Calculated properties

HSE03 run on Fe2 O3 (R-3c) finished: max. atomic spin moment ms = 0.954 μB; vs expt.: ordered moment = 5 μB (α, corundum, for Fe)